Computed values

According to ωB97M-V//ωB97X-D3(BJ), gaseous Co(SiH3)(CO)3 (name: tricarbonyl(silyl)cobalt) has a Co 3d contribution to the orbital occupied by the extra electron in the rearranged anion of 30 %, a C 2p contribution to the orbital occupied by the extra electron in the rearranged anion of 25 %, a Si 3p contribution to the orbital occupied by the extra electron in the rearranged anion of 14 %, an O 2p contribution to the orbital occupied by the extra electron in the rearranged anion of 12 %, a Co 4s contribution to the orbital occupied by the extra electron in the rearranged anion of 7 % and a Si 3s contribution to the orbital occupied by the extra electron in the rearranged anion of 4 %.